At the SevenNet-l3i5 (machine-learned potential) level, Au$_3$Ag$_2$ in C2/m, #12 (+2.4% isotropic strain within the (001) plane) (remark: without LO-TO splitting) shows a highest Γ-point phonon frequency of 135 cm⁻¹.
At the DFT-PBEsol level, Li$_3$TaTe$_4$ in P$\bar{4}$3m, #215 shows a second-order elastic constant C$_{44}$ of 1.31 GPa and a ν$_{VRH}$ of 0.316.